Computed values

r²SCAN run on rhombohedral LaAlO3 [R-3c], N on O's site next to Sr on La's site, charge +2 finished: Bader charge of O (one atom 2.0 Å from the defect's centre) = -1.00 e, Bader charge of Al (one atom 2.3 Å from the defect's centre) = 2.47 e, Bader charge of O (one atom 2.5 Å from the defect's centre, the lower in value of 2 sorts there) = -1.58 e, Bader charge of O (one atom 2.5 Å from the defect's centre, the higher in value of 2 sorts there) = -1.01 e, Bader charge of O (one atom 2.6 Å from the defect's centre) = -1.57 e, Bader charge of Al (one atom 2.7 Å from the defect's centre) = 2.49 e
r2SCAN on r2SCAN+rVV10 geometries run on bare monoclinic ZrO2(-111), surface O atom (bonded to 3 Zr, and to Si of the adsorbate; 0.4 Å below the adsorbate-free surface's top heavy atom) beside intact adsorbed SiHCl3, coverage 0.75 per nm² (remark: at best metastable, as a reacted form is lower) finished: Bader charge of O (ground state) = -1.51 e, Bader charge of O (with the core hole, counting its charge) = -0.92 e
r2SCAN on r2SCAN+rVV10 geometries run on am-InGaZnO4 with a surface OH concentration of 6.9 per nm², surface O atom (bonded to Zn and 2 Ga, and to Zr of the adsorbate; 0.5 Å below the adsorbate-free surface's top heavy atom) beside the adsorbed product of the step O-H* + O-Zr(C5H5)(NMe2)2* → (O)2Zr(C5H5)(NMe2)* + HNMe2 (earlier: ZrCp(NMe2)3 binds at O-H and loses NMe2 as HNMe2), coverage = 0.86/nm2 (remark: one small patch, and a learned potential made the glass; the surface is metastable, as it has a lower form; the product may have lower forms) finished: Bader charge of O (ground state) = -1.32 e, Bader charge of O (with the core hole, counting its charge) = -0.82 e
r²SCAN run on c-indium(III) oxide, C-Mo pair (C_O–Mo_In), q = +1, 6-fold coordinated In site, host In–O bond lengths 2.13–2.23 Å finished: Bader charge of O (one atom 3.3 Å from the defect's centre) = -1.29 e, Bader charge of O (one atom 3.5 Å from the defect's centre) = -1.27 e, Bader charge of O (mean over 2 atoms 3.6 Å from the defect's centre) = -1.28 e, Bader charge of O (mean over 2 atoms 3.7 Å from the defect's centre) = -1.28 e, Bader charge of In (one atom 3.7 Å from the defect's centre) = 1.93 e, Bader charge of O (one atom 3.8 Å from the defect's centre) = -1.28 e
r2SCAN on r2SCAN+rVV10 geometries run on amorphous HfO2 surface at a coverage of 6.7 F atoms per nm², surface O atom (bonded to H and 3 Hf; 3.3 Å below the adsorbate-free surface's top heavy atom) beside reacted HBr (split into Br (on Hf) and H (on O)), coverage = 0.84/nm2 (remark: one small patch, and a learned potential made the glass; the surface is metastable, as it has a lower form; other products may be lower) finished: Bader charge of O (ground state) = -1.38 e, Bader charge of O (with the core hole, counting its charge) = -0.88 e
r2SCAN on r2SCAN+rVV10 geometries run on hydroxylated hexagonal La2O3(0001) (10.0 OH/nm²), O atom (bonded to Mo, and to La of the surface) of intact adsorbed MoO2Cl2, coverage = 0.83/nm2 (remark: one of several forms of this termination; the surface is metastable, as it has a lower form; partly dissociated, with a bond stretched by over 18%; a bond of the surface opens) finished: Bader charge of O (ground state) = -0.94 e
r2SCAN on r2SCAN+rVV10 geometries run on hydroxylated α-Al2O3(0001), with 15.3 bridging OH per nm², surface O atom (bonded to H and 2 Al, and to Ti of the adsorbate; donating an H bond to O; 0.2 Å above the adsorbate-free surface's top heavy atom) beside intact adsorbed Ti(OEt)4, coverage 0.73 per nm² finished: Bader charge of O (ground state) = -1.47 e, Bader charge of O (with the core hole, counting its charge) = -0.91 e
r2SCAN on r2SCAN+rVV10 geometries run on α-cristobalite SiO2(101) surface with 4.9 single silanol groups per nm², surface O atom (bonded to H and Si, and to Ga of the adsorbate; donating an H bond to O; 0.1 Å below the adsorbate-free surface's top heavy atom) beside the adsorbed product of the step O-GaCl2* + H → O-GaCl* + HCl (earlier: GaCl3 monomer binds at O-H and loses Cl as HCl), coverage = 0.61/nm2 (remark: the product may have lower forms) finished: Bader charge of O (ground state) = -1.45 e, Bader charge of O (with the core hole, counting its charge) = -1.04 e
r²SCAN run on HfZrO4 (HZO) [Pc, No. 7], Al-Ga pair (Al_Hf–Ga_Hf), ferroelectric orthorhombic phase with alternating (001) planes of Hf and Zr, q = -2 finished: Bader charge of O (one atom 2.9 Å from the defect's centre, the higher in value of 2 sorts there) = -1.33 e, Bader charge of O (one atom 3.3 Å from the defect's centre) = -1.32 e, Bader charge of Zr (one atom 3.3 Å from the defect's centre) = 2.67 e, Bader charge of O (one atom 3.5 Å from the defect's centre) = -1.32 e, Bader charge of O (one atom 3.7 Å from the defect's centre, the lower in value of 2 sorts there) = -1.43 e, Bader charge of O (one atom 3.7 Å from the defect's centre, the higher in value of 2 sorts there) = -1.26 e
r2SCAN on r2SCAN+rVV10 geometries run on (0001) face of beta-Si3N4 bearing 6.0 NH2 and 6.0 NH species per square nanometre, O atom (in C5CrO5; bonded to C; 2.4 Å above the adsorbate-free surface's top heavy atom; one of 4 alike) of the adsorbed product of the step Cr(CO)6 → Cr(CO)5* + CO, coverage = 0.67/nm2 (remark: the product may have lower forms) finished: Bader charge of O (ground state) = -1.17 e, range of the initial-state O 1s shifts over the like atoms (highest less lowest) = 0.26 eV
r²SCAN run on TiN(001)/m-HfO2(010)/TiN(001) stack, O atom (bonded to 1 Al at 1.77 Å, 1 Hf at 1.99 Å and 1 Ti at 2.04 Å; bonded to the added Al; 2.0 Å into the monoclinic HfO2(010) from the electrode's outer plane) at Al on Hf's site (3.3 Å into the monoclinic HfO2(010) from the electrode's outer plane) in a stack (remark: one small model of the interface; the stack has a lower, rebuilt form) finished: Bader charge of O (ground state) = -1.44 e, gain of electrons on the atom with a core hole (in the bands within about 1 eV of the Fermi level) = 0.00
r2SCAN on r2SCAN+rVV10 geometries run on am-Ta2O5 with a surface OH concentration of 4.7 per nm², surface O atom (bonded to 2 Ta; 1.9 Å below the adsorbate-free surface's top heavy atom) beside the adsorbed product of the step O-H* + O-Ti(NMe2)3* → (O)2Ti(NMe2)2* + HNMe2 (earlier: Ti(NMe2)4 binds at O-H and loses NMe2 as HNMe2), coverage = 0.79/nm2 (remark: one small patch, and a learned potential made the glass; the surface is metastable, as it has a lower form; the product may have lower forms) finished: Bader charge of O (ground state) = -1.15 e, Bader charge of O (with the core hole, counting its charge) = -0.71 e
r²SCAN run on zircon-type ZrSiO4, P-H pair (P_Si–H_i), charge -2, atom: O with 2 Zr at 1.93 to 2.04 Å, 2.1 Å from the defect finished: Bader charge of O (ground state) = -1.19 e, change in the Bader charge of O (from the perfect crystal) = 0.29 e
r2SCAN on r2SCAN+rVV10 geometries run on hydroxylated w-ZnO(0001) with a bridging OH coverage of 5.6 nm⁻², surface O atom (bonded to 3 Zn, and to In of the adsorbate; level with the adsorbate-free surface's top heavy atom) beside the adsorbed product of the step O-H* + InCp → O-In* + CpH, coverage = 0.92/nm2 (remark: the slab has an unscreened polarization field; the product may have lower forms) finished: Bader charge of O (ground state) = -1.26 e, Bader charge of O (with the core hole, counting its charge) = -0.82 e
r²SCAN run on tetragonal tin monoxide, F-H pair (F_O–H_i), charge 0, atom: O with 4 Sn at 2.20 to 2.30 Å and 1 F at 2.80 Å, 2.6 Å from the defect finished: Bader charge of O (ground state) = -1.31 e, change in the Bader charge of O (from the perfect crystal) = 0.01 e
r2SCAN on r2SCAN+rVV10 geometries run on Pt(111) slab with a p(2×2) array of O adatoms in threefold fcc positions (¼ monolayer), O atom (in C8H10O2Ru; bonded to C; the higher in binding energy of 2 such) of the adsorbed product of the step Ru(dmbd)(CO)3 → Ru(dmbd)(CO)2* + CO* (dmbd = 2,3-dimethylbutadiene), coverage = 0.94/nm2 (remark: the program warned about the relaxation's electronic state; the product may have lower forms) finished: Bader charge of O (ground state) = -1.14 e, Bader charge of O (with the core hole, counting its charge) = -0.73 e, adsorbate's gain of Bader electrons with the core hole (which overstates the charge transfer) = 0.84